Formula	Symmetry	Method	Mean atomic volume [Å³/atom]
TiZr₈	#191	MACE-MPA-0 (machine-learned potential)	22.4
Tl₂NaSmCl₆	#225	PBEsol	29.4